Simulation summary

When monoclinic Y₆TaNbO₁₄ (C2/m) is calculated with PBE, the shortest bond length from Y to its first coordination sphere is 2.201 Å and the distance from Y to its farthest first-shell neighbor is 2.625 Å. We ran PBE on YAlTaNbO8 (P2) and found that its shortest bond length from Y to its first coordination sphere is 2.176 Å and its distance from Y to its farthest first-shell neighbor is 2.317 Å. We ran PBE on M'-yttrium tantalate (P2/c) and found that its shortest bond length from Y to its first coordination sphere is 2.288 Å and its distance from Y to its farthest first-shell neighbor is 2.591 Å. When monoclinic YNbO₄ (yttrium niobate) (P2/c) is calculated with PBEsol, the shortest bond length from Y to its first coordination sphere is 2.295 Å and the distance from Y to its farthest first-shell neighbor is 2.428 Å.